arsenic telluride (space group P-31c), scheme: MBD-FI, parts: layers by HSE06 without dispersion (on r2SCAN+rVV10's structures) -> HSE06 exfoliation energy without dispersion correction 0.0 meV Å⁻²
3R β-copper(I) thiocyanate by r2SCAN -> mass per unit volume 2.98 g/cm³, signed distance to the hull of all other phases (positive above) 286 meV per atom, crystal binding energy relative to isolated atoms 4.68 eV atom⁻¹ [measured: CuSCN (phase not stated): density 2843 kg/m³ (298 K)]
Ca3Pt2 (space group P4/mbm) by r2SCAN -> mean atomic volume 24.4 Å^3/atom
AgCu3Ti4O12 (space group Im-3) by r2SCAN -> largest atomic magnetic moment 0.63 Bohr magnetons, modulus of the electron spin polarization P(E_F) 0.00 %
NaWS4 (001) (space group P2) by r2SCAN+rVV10 -> γ_surf 0.11 J/m²
RbAlTe2 (space group I-42d) by HSE06+D3 -> magnetic moment per atom 0.00 μB/atom
K5Pt2H2S4O12Cl4F (space group Cm) by r2SCAN -> mass per unit volume 3.21 g/cm³, crystal binding energy relative to isolated atoms 3.88 eV atom⁻¹
Ti2TaSn2C2 (space group R-3m) by r2SCAN -> shear modulus 82 GPa, Young's modulus 206 GPa
Cs4KSnWO3F9 (space group Pm), (10-1) surface by r2SCAN -> γ_surf 0.23 J/m²
Sr3SnNb8O24 (space group P1) by r2SCAN -> mean atomic volume 13.3 Å^3/atom
Cd14GeTe16 (space group P1) by r2SCAN+rVV10 -> shear modulus 13 GPa, Young's modulus 35 GPa
DyTm3O6 (space group Ia-3) by r2SCAN -> mass per unit volume 8.94 g/cm³, signed distance to the hull of all other phases (positive above) 4 meV per atom
Ti2RuIr2GeSi (110) (space group I212121) by r2SCAN (remark: may be polar) -> γ_surf 2.15 J/m²
iron(III) tantalate (001) (space group P-421m), slab: large by the study of adsorption in HSE06 (starting from r2SCAN's structures) -> energy of adsorption of OH from the Heyd–Scuseria–Ernzerhof (HSE06) functional 1.40 eV
ScS2 (space group C2/m) by r2SCAN -> theoretical band gap 1.69 eV
Fe3Al3Si2 (space group P1), (011) surface by r2SCAN -> γ_surf 1.78 J/m²
shandite-type Ni3In2S2 by r2SCAN -> mean atomic volume 16.1 Å^3/atom
In2Ta3HS6 (space group P-3c1) by r2SCAN+rVV10 -> magnetic moment per atom 0.00 μB/atom
SrZn4Se5 (space group P213), face: (2 1 1) by r2SCAN+rVV10, with faces that a learned potential relaxed and DFT didn't -> E_f (5 nm NP, from slabs relaxed by MLIP, not DFT) -0.961 eV atom⁻¹
Ba2Cu2Te (space group R-3m) by r2SCAN -> mean atomic volume 32.0 Å^3/atom
Ir8Si (space group Cmmm) by r2SCAN -> shear modulus 177 GPa, Young's modulus 451 GPa
AgCuSn5Te7 (space group P1) by r2SCAN -> formation enthalpy -0.18 eV atom⁻¹
MgBeAlF7 (space group Cmce) by HSE06 -> formation enthalpy -3.58 eV atom⁻¹
Ge3Ir2Te3 (space group R-3) by r2SCAN -> formation enthalpy -0.40 eV atom⁻¹
W2Re3O2N8H5 (space group Cm) by r2SCAN+rVV10 -> bulk modulus B_0 160 GPa
Cu7Ge (111) (space group Fm-3m) by the study of adsorption in HSE06+D4 (starting from r2SCAN's structures) -> hydrogen adsorption energy E_ads at the HSE06-D4 level -0.66 eV, sulfur adsorption energy E_ads at the HSE06-D4 level -1.52 eV, ΔE_H* − ΔE_S* at the HSE06-D4 level 0.86 eV
Fe3CoB4 (space group Pmm2) by r2SCAN -> theoretical band gap 0.00 eV
Be3SiPS2Cl3 (space group I212121) by r2SCAN+rVV10 -> shear modulus 32 GPa, Young's modulus 75 GPa
CsTi3Sn2Sb3 (space group P6/mmm) by r2SCAN+rVV10 -> bulk modulus B_0 41 GPa
CsHf3Sb2 (space group P-3m1) by r2SCAN+rVV10 -> mass per unit volume 7.61 g/cm³, signed distance to the hull of all other phases (positive above) 157 meV per atom, crystal binding energy relative to isolated atoms 4.82 eV atom⁻¹, electronic density of states at the Fermi level N(E_F) 0.52 per eV per atom
HgMo2Te4 (space group P-6m2) by r2SCAN+rVV10 -> bulk modulus B_0 36 GPa
La2MnN3 (space group Immm) by r2SCAN+rVV10 -> largest atomic magnetic moment 2.91 Bohr magnetons, magnetic polarization J 0.00 T, energy gain of the FM state over the most stable alternative spin configuration -150.5 meV per magnetic atom